DFT results

amorphous indium gallium zinc oxide with an atomic ratio of In:Ga:Zn = 10:1:1, O atom (bonded to 4 In at 2.08 to 2.39 Å), defect-free, quenched sample 5 / DFT-r2SCAN (remark: such values missed their lab check; a learned potential made the glass; the sign means little, as η is near 1) / ¹⁷O quadrupole coupling constant (C_Q) -2.26 MHz / quadrupolar asymmetry parameter η_Q 0.96
α-TeO2, manganese dopant on a tellurium site / DFT-HSE06 (remark: this method missed its lab check) / lowest charge state that is stable -2 e
Dy2O3 (space group Ia-3), nitrogen dopant on an oxygen site / DFT-HSE06 / nearest-neighbour N–O distance, charge state +4 1.35 Å / off-centre displacement of the N atom at charge +4 2.18 Å
reaction Ru(dmpd)2* → Ru(dmpd)* + dmpd* on Ru(10-15) precovered with 5.9 CO per nm², 1.69 nm² cell, dmpd: 2,4-dimethylpentadienyl / r2SCAN+rVV10//rev-vdW-DF2 (remark: the same calculation in rev-vdW-DF2 missed its lab check on clean surfaces' barriers; a lower path may have been missed; any barrier to entering the layer is left out; DFT didn't follow the whole path) / transition-state energy referenced to the vapour-phase reactant -4.08 eV